crystal & system & theory & remark & result \\
\hline
bare Si(100) p(2x2) slab with tilted dimers & one impact of a neutral 50 eV Ar atom, incident perpendicular to a 0 K slab, targeted 0.1 Å from the uppermost Si atom, undeflected path passing 0.10 Å from a top Si atom and 1.82 Å from one 1.4 Å below the top, at the instant of peak force on the projectile & r2SCAN molecular dynamics & one trajectory, not a mean & instantaneous force on the projectile 80.7 eV/Å; distance between the projectile and the nearest Si atom 1.35 Å; depth z of the projectile (z = 0 at the topmost host atom, z > 0 below) -1.08 Å; kinetic energy of the projectile 16.67 eV \\
a-SiO$_{2}$ surface at a free OH coverage of 1.4 per nm² & one impact of a neutral 50 eV Ar atom, incident at 75° from the normal, on a line that passes 1.57 Å from O 0.6 Å below the top and 1.87 Å from O 0.4 Å below the top, slab at 0 K, at the moment of the greatest force on the projectile & r2SCAN molecular dynamics & one trajectory, not a mean; a learned potential made the glass & instantaneous force on the projectile 15.9 eV/Å; distance between the projectile and the nearest O atom 1.84 Å; depth z of the projectile (z = 0 at the topmost host atom, z > 0 below) -0.89 Å; kinetic energy of the projectile 43.17 eV \\
bare Ge(100), with buckled dimers (p(2×2)) & one impact of a neutral 25 eV Ar atom, incident along the normal, on a line that passes 0.78 Å from Ge 3.0 Å below the top and 1.28 Å from Ge 4.4 Å below the top, slab at 0 K, at the moment of the greatest force on the projectile & r2SCAN molecular dynamics & one trajectory, not a mean & instantaneous force on the projectile 30.0 eV/Å; distance between the projectile and the nearest Ge atom 1.67 Å; depth z of the projectile (z = 0 at the topmost host atom, z > 0 below) 1.70 Å; kinetic energy of the projectile 8.89 eV \\
uncovered Pt(111) substrate & one impact of a neutral 4 eV Xe atom, incidence angle 45° from the surface normal, impact parameters 1.71 and 0.47 Å to two top-layer Pt atoms, slab at 0 K, at peak force on the projectile & r2SCAN molecular dynamics & one trajectory, not a mean & instantaneous force on the projectile 5.9 eV/Å; distance between the projectile and the nearest Pt atom 2.33 Å; depth z of the projectile (z = 0 at the topmost host atom, z > 0 below) -2.12 Å; kinetic energy of the projectile 2.31 eV \\
(0001) facet of a graphite crystal & one impact of a neutral 14 eV Ar atom, incidence angle 60° from the surface normal, impact parameters 1.79 and 1.37 Å to two top-layer C atoms, slab at 0 K, at peak force on the projectile & r2SCAN molecular dynamics & one trajectory, not a mean & instantaneous force on the projectile 7.8 eV/Å; distance between the projectile and the nearest C atom 2.18 Å; depth z of the projectile (z = 0 at the topmost host atom, z > 0 below) -1.97 Å; kinetic energy of the projectile 10.60 eV \\
fluorinated m-HfO$_{2}$($\bar{1}$11) (18.3 F/nm²) & one impact of a neutral 5 eV H atom, incident along the normal, aimed at a point 0.1 Å from the highest Hf atom, on a line that passes 0.54 Å from F 1.8 Å above the top and 0.10 Å from Hf at the top, slab at 0 K, at the moment of the greatest force on the projectile & r2SCAN molecular dynamics & one trajectory, not a mean & instantaneous force on the projectile 17.3 eV/Å; distance between the projectile and the nearest F atom 0.77 Å; depth z of the projectile (z = 0 at the topmost host atom, z > 0 below) -2.22 Å \\
uncovered Cu(111) substrate & one impact of a neutral 75 eV Ar atom, incident perpendicular to a 0 K slab, targeted 0.1 Å from the uppermost Cu atom, undeflected path passing 0.10 Å from a top Cu atom and 1.36 Å from one 2.1 Å below the top, at the instant of peak force on the projectile & r2SCAN molecular dynamics & the pseudopotentials make the closest collision's repulsion too high; one trajectory, not a mean & instantaneous force on the projectile 192.1 eV/Å; distance between the projectile and the nearest Cu atom 1.14 Å; depth z of the projectile (z = 0 at the topmost host atom, z > 0 below) -1.03 Å; kinetic energy of the projectile 16.12 eV \\